## LaAg35 (P4/mmm), dilute La solute
r2SCAN results
enthalpy of solution of the dopant: 0.12 eV
dopant solution enthalpy ΔH_sol at the solid solubility limit: 1.30 eV
volume change per dopant atom: 19.5 Å^3

## Al7Cu24Sn (#44), dilute-limit Sn incorporation
r2SCAN results
enthalpy of solution of the dopant: 0.51 eV
dopant solution enthalpy ΔH_sol at the solid solubility limit: 0.51 eV
volume change per dopant atom: 8.1 Å^3
binding energy of the impurity-vacancy pair: 0.29 eV

## AgRu15Ti16 (#225), dilute-limit Ag incorporation
r2SCAN results
enthalpy of solution of the dopant: 1.10 eV
dopant solution enthalpy ΔH_sol at the solid solubility limit: 1.12 eV
volume change per dopant atom: 4.3 Å^3
binding energy of the impurity-vacancy pair: 0.10 eV

## B16Mg7Tm (#191), dilute-limit Tm incorporation
r2SCAN results
enthalpy of solution of the dopant: -1.75 eV
dopant solution enthalpy ΔH_sol at the solid solubility limit: 0.66 eV
volume change per dopant atom: 6.7 Å^3
binding energy of the impurity-vacancy pair: 0.01 eV